First-principles data

Crystal; Space group; Theory; Remark; Result
O20V5W3; P1; r2SCAN+U; -; "hydrostatic pressure coefficient of the energy gap -19.0 meV/GPa; computed slope of E_g versus the natural logarithm of volume 2.15 eV; computed derivative of the smallest direct gap with respect to ln V 1.67 eV; logarithmic volume derivative of the magnetic moment 0.18; bulk modulus under hydrostatic loading 113 GPa"
C5H2AgN5; Pna21; r2SCAN+rVV10; -; computed minimum direct band gap 2.39 eV
MgRu4Sn6; I-42m; r2SCAN meta-GGA; metallic, and in good metals electrons carry most of the heat; "B/G ratio 2.47; speed of sound (longitudinal) 4.76 km s⁻¹; transverse speed of sound 2.44 km s⁻¹; v_m 2.73 km s⁻¹; Debye temperature θ_D 296 K; minimum lattice thermal conductivity κ_min 0.71 W/mK"
La3PtAu2; Immm; r2SCAN meta-GGA; -; "imaginary dielectric function ε_2 (interband only) at 3 eV 3.8; imaginary dielectric function ε_2 (interband only) at 5 eV 4.6"